{"compound": "amorphous InGaZnO4 of low density (4.75 g/cm³)", "system": "24 Ga atoms, defect-free, quenched sample 7", "method": "r2SCAN meta-GGA", "remark": "such values missed their lab check; a learned potential made the glass", "⁷¹Ga C_Q magnitude averaged over all sites [MHz]": 17.0, "⟨abs(C_Q)⟩ of ⁷¹Ga over the 18 sites with 4 Ga–O bonds each [MHz]": 17.5, "⟨abs(C_Q)⟩ of ⁷¹Ga over the 6 sites with 5 Ga–O bonds each [MHz]": 15.5}